Simulation summary

When Sc3InAl2N6 in Amm2 (+2.4% uniaxial strain along [010]) is calculated with HSE06, the calculated VBM–CBM gap is 1.84 eV.
We ran vdW-DF2 on ScCuAl4Ge2 (scandium copper aluminum germanide) in R-3m (applied [0001]–[11-20] shear of +3.6%) and found that its calculated VBM–CBM gap is 0.00 eV.